Calculated properties

At the DFT (r2SCAN) level, SrCuZn2Sn (space group Imm2) (on the lattice of SrAuZn2Sn) shows an average DOS within approximately ±0.2 eV of the Fermi level of 0.456 states/eV per atom, a direction-averaged Drude plasma frequency of 5.556 eV and a direction-averaged resistivity scaling figure of merit (ρ$_{0λ}$) of 12.61 10⁻¹⁶ Ω m².
According to hybrid DFT (HSE06), Al5P2As2Sb (space group R3m) has a mean atomic volume of 23.1 Å3/atom.
At the MACE-MPA-0 (machine-learned potential) level, cubic LaYInAl intermetallic (space group F$\bar{4}$3m, cubic) (using the LaYInZn cell parameters) (remark: without LO-TO splitting) shows an ω$_{max}$(Γ) of 189 cm-1.
At the hybrid DFT (HSE06) level, tetragonal NbAu$_{4}$ intermetallic (space group I4/m, tetragonal) (-0.8% axial strain in the [001] direction) shows a lowest optical-branch frequency at the BZ center (negative for an imaginary mode) of 81.89 cm-1.
According to TM, trigonal Lu$_{2}$O$_{2}$Se (space group P$\bar{3}$m1, trigonal) has a computed energy gap of 2.07 eV.
At the MACE-MPA-0 (machine-learned potential) level, NbTaCo (space group Imma) (remark: without LO-TO splitting) shows an ω$_{max}$(Γ) of 226 cm-1.
At the rSCAN level, orthorhombic hafnium boride HfB (space group Cmcm, orthorhombic) shows a mean atomic volume of 12.8 Å3/atom.
At the DFT (r2SCAN) level, monoclinic AlCuSO (space group P2/m, monoclinic) (remark: doubtful) shows an orientationally averaged electronic relative permittivity ε$_{r}$,∞ of 6.262 and a long-wavelength index of refraction (isotropic average) of 2.502.
At the DFT (r2SCAN) level, tetragonal barium magnesium fluoride Ba$_{2}$MgF$_{6}$ (space group I4/mmm, tetragonal) (-0.75% isotropic strain within the (001) plane) shows a mean atomic volume of 14.7 Å3/atom.
At the hybrid DFT (HSE06) level, hexagonal CaPt$_{2}$Zn$_{3}$ intermetallic (space group P6/mmm, hexagonal) shows a lowest optical-branch frequency at the BZ center (negative for an imaginary mode) of 87.06 cm-1.
According to DFT (r2SCAN), cubic NiCo intermetallic (space group Pm$\bar{3}$m, cubic) has a mean atomic volume of 11.0 Å3/atom.
According to vdW-DF2, Cs2PbH4 (space group I4/mmm) (remark: doubtful) has a CBM effective mass of 0.18 m_0.